DFT results

fluorinated monoclinic HfO2(-111), with 18.3 F per nm², ligand transfer F* + SiCl4 → Cl* + SiFCl3, which hands Cl to a top Hf atom (originally bonded to 5 F and 3 O; already with 2 Cl in place of as many F; already 2.8 Å from its original site), 1.31 nm² cell by transition-state theory on RPBE//r2SCAN+rVV10 (remark: r2SCAN+rVV10 missed its lab check on barriers; a higher saddle may lie on the way; the barrier may be largely the molecule's release from another site; the starting surface has a lower form; the surface is metastable, as it has a lower form) -> common logarithm of the reaction frequency per free site in s⁻¹ at 150 °C, gas supplied at 1 Torr -22.2, common logarithm of the reaction frequency per free site in s⁻¹ at 250 °C, gas supplied at 1 Torr -17.9, common logarithm of the reaction frequency per free site in s⁻¹ at 350 °C, gas supplied at 1 Torr -14.9
β-Si$_{3}$N$_{4}$(0001) terminated with 6.0 NH$_{2}$ and 6.0 NH groups per nm², reaction N-H* + InMe3 → N-InMe2* + CH4 (first ligand exchange), surface supercell of 1.50 nm² by transition-state theory on HSE06-D3(BJ)//r2SCAN+rVV10 (remark: r2SCAN+rVV10 missed its lab check on barriers) -> log10 of the number of barrier crossings per second per free site from the gas at 1 Torr, 200 °C -2.7, log10 of the number of barrier crossings per second per free site from the gas at 1 Torr, 300 °C -2.3, log10 of the number of barrier crossings per second per free site from the gas at 1 Torr, 400 °C -2.0, log10 of the rate constant in s⁻¹ from the adsorbed state at 100 °C -4.2, log10 of the rate constant in s⁻¹ from the adsorbed state at 200 °C -0.6, log10 of the rate constant in s⁻¹ from the adsorbed state at 300 °C 1.8
GaN(0001) with H background coverage around the reaction site, reaction H2(g) + CH3* → H* + CH4(g) (exchange with a surface group; the molecule's H atom bonds to the surface group's C atom, and the rest of the molecule stays on the surface) at a surface Ga atom, 75% H coverage of the top-layer atoms, H bonded to a neighbouring Ga, lateral cell area 1.05 nm² by transition-state theory on rev-vdW-DF2//r2SCAN+rVV10 (remark: not checked against measurements) -> log10 of the number of barrier crossings per second per free site from the gas at 1 Torr, 700 °C -1.0, log10 of the number of barrier crossings per second per free site from the gas at 1 Torr, 900 °C -0.3, log10 of the number of barrier crossings per second per free site from the gas at 1 Torr, 1100 °C 0.2
fluorine-passivated Si(100)-2×1 surface with one fluorine atom on each dimer atom, etch step (*O)2(*SiF)SiF + HF(g) → (*O)(*SiF)SiF2 + *OH (HF breaking the Si-O back bond; O inserted in two of its back bonds), in-plane cell area of 1.18 nm² by transition-state theory on HSE06-D3(BJ)//r2SCAN+rVV10 with a CCSD(T) cluster correction (remark: r2SCAN+rVV10 missed its lab check on barriers) -> decadic logarithm of the barrier-crossing frequency per vacant site in s⁻¹ from the gas at 1 Torr and 25 °C -10.3, decadic logarithm of the barrier-crossing frequency per vacant site in s⁻¹ from the gas at 1 Torr and 250 °C -4.8, decadic logarithm of the barrier-crossing frequency per vacant site in s⁻¹ from the gas at 1 Torr and 600 °C -1.8, log10 of the rate constant in s⁻¹ for reaction from the adsorbed state at 25 °C -4.0, log10 of the rate constant in s⁻¹ for reaction from the adsorbed state at 250 °C 2.9
α-cristobalite SiO2(101) with 4.9 single silanols per nm², etch step (*O)3Si(OH) + HF(g) → (*O)2SiF(OH) + *OH (HF breaking the Si-O back bond, with a neighbouring group of the surface as the proton's relay), 1.63 nm² cell by transition-state theory on r2SCAN+rVV10 (remark: this method missed its lab check on barriers; a lower path may exist) -> common logarithm of the reaction frequency per free site in s⁻¹ at 250 °C, gas supplied at 1 Torr -11.1, common logarithm of the reaction frequency per free site in s⁻¹ at 600 °C, gas supplied at 1 Torr -6.0, log10 of the rate constant (s⁻¹) from the adsorbed state at 25 °C -21.8, log10 of the rate constant (s⁻¹) from the adsorbed state at 250 °C -7.3, log10 of the rate constant (s⁻¹) from the adsorbed state at 600 °C 0.4
Si$_{0.5}$Ge$_{0.5}$(100)-(2×1) slab with every dimer atom bonded to a single H, etch step (*Ge)2(*SiH)GeH + H2O(g) → (*Ge)2GeH(OH) + *SiH2 (H2O breaking the Ge-Si dimer bond), cell area 1.22 nm² by transition-state theory on r2SCAN+rVV10 (remark: this method missed its lab check on barriers; one random arrangement of the alloy) -> common logarithm of the reaction frequency per free site in s⁻¹ at 25 °C, gas supplied at 1 Torr -19.4, common logarithm of the reaction frequency per free site in s⁻¹ at 250 °C, gas supplied at 1 Torr -9.8, common logarithm of the reaction frequency per free site in s⁻¹ at 600 °C, gas supplied at 1 Torr -4.6, log10 of the rate constant (s⁻¹) from the adsorbed state at 25 °C -13.8, log10 of the rate constant (s⁻¹) from the adsorbed state at 250 °C -2.8
H-covered Ge(001)-2×1, reaction SiH2Cl2(g) + H* → SiH2Cl* + HCl(g) (exchange with a surface group; the two bonds swap partners) at a surface Ge atom, 2.56 nm² cell by transition-state theory on HSE06-D3(BJ)//r2SCAN+rVV10 (remark: not checked against measurements) -> log10 of the number of barrier crossings per second per free site from the gas at 1 Torr, 300 °C -9.0, log10 of the number of barrier crossings per second per free site from the gas at 1 Torr, 400 °C -7.3, log10 of the number of barrier crossings per second per free site from the gas at 1 Torr, 500 °C -6.0, log10 of the rate constant in s⁻¹ from the adsorbed state at 300 °C -1.5, log10 of the rate constant in s⁻¹ from the adsorbed state at 400 °C 0.7, log10 of the rate constant in s⁻¹ from the adsorbed state at 500 °C 2.3
clean (111) surface of Cu$_{2}$O, ligand transfer O* + SF4 → O-SF3* + F*, which hands F to a top Cu atom (originally bonded to 1 O), cell area 1.24 nm² by transition-state theory on HSE06-D3(BJ)//r2SCAN+rVV10 (remark: not checked against measurements; a barrierless path may exist; much of the barrier may be the way back from a partly reacted state) -> common logarithm of the reaction frequency per free site in s⁻¹ at 150 °C, gas supplied at 1 Torr 2.1, common logarithm of the reaction frequency per free site in s⁻¹ at 250 °C, gas supplied at 1 Torr 2.0, common logarithm of the reaction frequency per free site in s⁻¹ at 350 °C, gas supplied at 1 Torr 2.0, log10 of the rate constant (s⁻¹) from the adsorbed state at 150 °C 2.7, log10 of the rate constant (s⁻¹) from the adsorbed state at 250 °C 4.6, log10 of the rate constant (s⁻¹) from the adsorbed state at 350 °C 5.9
amorphous InGaZnO$_{4}$ with 6.9 OH/nm², reaction O-TaCl4* + H2O → O-TaCl3(OH)* + HCl (co-reactant's ligand exchange; following O-H* + TaCl5 → O-TaCl4* + HCl; the grafted Ta is bonded to one O and one OH of the surface), surface supercell of 1.16 nm² by transition-state theory on HSE06-D3(BJ)//r2SCAN+rVV10 (remark: r2SCAN+rVV10 missed its lab check on barriers; a higher saddle may lie on the way; one patch of a glass that a learned potential made) -> log10 of the number of barrier crossings per second per free site from the gas at 1 Torr, 200 °C -0.1, log10 of the number of barrier crossings per second per free site from the gas at 1 Torr, 300 °C 0.4, log10 of the number of barrier crossings per second per free site from the gas at 1 Torr, 400 °C 0.7
H-terminated 4H-SiC(11$\bar{2}$0), reaction SiH3(g) + H* → SiH4(g) (abstraction by a radical) at a surface Si atom, surface supercell of 1.07 nm² by transition-state theory on RPBE//r2SCAN+rVV10 (remark: r2SCAN+rVV10 missed its lab check on barriers; a barrierless path may exist) -> log10 of the number of barrier crossings per second per free site from the gas at 1 Torr, 1100 °C 4.5
H-covered InN(0001)-2×2 with N adatoms, reaction In(CH3)3(g) + H* → In(CH3)2* + CH4(g) (exchange with a surface group; the molecule's C atom bonds to the surface group's H atom, and the rest of the molecule stays on the surface) at a surface N adatom, 1.30 nm² cell by transition-state theory on rev-vdW-DF2//r2SCAN+rVV10 (remark: not checked against measurements) -> log10 of the number of barrier crossings per second per free site from the gas at 1 Torr, 400 °C -3.2, log10 of the number of barrier crossings per second per free site from the gas at 1 Torr, 550 °C -2.5, log10 of the number of barrier crossings per second per free site from the gas at 1 Torr, 700 °C -1.9, log10 of the rate constant in s⁻¹ from the adsorbed state at 400 °C 5.9, log10 of the rate constant in s⁻¹ from the adsorbed state at 550 °C 7.1, log10 of the rate constant in s⁻¹ from the adsorbed state at 700 °C 8.0
amorphous Al2O3 with 7.2 F per nm², ligand transfer F* + TiCl4 → Cl* + TiFCl3, which hands Cl to a top Al atom (originally bonded to 2 O and 2 F), 1.11 nm² cell by transition-state theory on rev-vdW-DF2//r2SCAN+rVV10 (remark: r2SCAN+rVV10 missed its lab check on barriers; a higher saddle may lie on the way; a lower path may exist; much of the barrier may be the way back from a partly reacted state; one patch of a glass that a learned potential made; the products lie above the transition state; the surface is metastable, as it has a lower form) -> common logarithm of the reaction frequency per free site in s⁻¹ at 150 °C, gas supplied at 1 Torr -0.1, common logarithm of the reaction frequency per free site in s⁻¹ at 250 °C, gas supplied at 1 Torr 0.0, common logarithm of the reaction frequency per free site in s⁻¹ at 350 °C, gas supplied at 1 Torr 0.0, log10 of the rate constant (s⁻¹) from the adsorbed state at 150 °C 5.7, log10 of the rate constant (s⁻¹) from the adsorbed state at 250 °C 7.2, log10 of the rate constant (s⁻¹) from the adsorbed state at 350 °C 8.2